DFT results

* strontium scandium telluride SrSc₂Te₄ [P2₁/m]: SOGGA computed E_LUMO − E_HOMO 0.052 eV
* Sn3Si13 [R3m], neutral Sn vacancy (site 2 of 3), 48-atom cell: HSE computed E_LUMO − E_HOMO 0.000 eV
* Sn₃Si₅C₂Ge₆ [P1], In substituting for Sn (In_Sn) (next to 1 C), site fraction 1/6: GGA-PBEsol computed E_LUMO − E_HOMO 0.000 eV
* mercury manganese fluoride HgMnF₆ [R3̄], neutral H interstitial (Hᵢ), supercell of 32 atoms: DSH computed E_LUMO − E_HOMO 5.077 eV, net spin magnetic moment per cell 13 μ_B, largest atomic spin magnetic moment 3.847 μ_B
* indium gallium phosphide InGa₂P₃ [P4̄m2], neutral Ga vacancy (V_Ga) (site 1 of 2), supercell of 24 atoms: HSE computed E_LUMO − E_HOMO 0.000 eV
* TiMo3Se4Te4 [P3m1], Bi substituting for Se (site 2 of 4), 1 in 12: mBEEF computed E_LUMO − E_HOMO 0.000 eV
* BaGe₂As₂ [P4₂mc]: PBEsol+D3(BJ) computed E_LUMO − E_HOMO 0.079 eV
* bismuth indium manganese oxide BiInMn₂O₆ [R3], Sn substituting for Bi (Sn_Bi), site fraction 1/4: vdW-DF-C09 computed E_LUMO − E_HOMO 0.000 eV
* kesterite-type CZTS: WC computed E_LUMO − E_HOMO 0.175 eV
* chalcopyrite zinc germanium arsenide [I4̄2d]: DFT-LDA computed E_LUMO − E_HOMO 0.020 eV
* TaNbAsP [Cc], Ge substituting for As (Ge_As) (site 1 of 2), site fraction 1/8: HSE computed E_LUMO − E_HOMO 0.000 eV
* InGa₂AsSb₂ [Pm], neutral As vacancy (V_As) (next to 4 Ga), supercell of 24 atoms: AM05 computed E_LUMO − E_HOMO 0.000 eV
* Ge₁₃Si [R3], P substituting for Ge (P_Ge) (site 1 of 5), doped with 3.85% phosphorus: AM05 computed E_LUMO − E_HOMO 0.000 eV
* sodium cobalt tin oxide Na₂CoSnO₄ [P2/m], Sb substituting for Sn (Sb_Sn), site fraction 1/4: r2SCAN+rVV10 computed E_LUMO − E_HOMO 0.000 eV
* ordered Sn₀.₂₅Ge₀.₇₅ [C2/m], neutral Sn vacancy (V_Sn) (next to 4 Ge), supercell of 32 atoms: optB88-vdW computed E_LUMO − E_HOMO 0.000 eV
* SrAs [Immm]: vdW-DF-C09 computed E_LUMO − E_HOMO 0.000 eV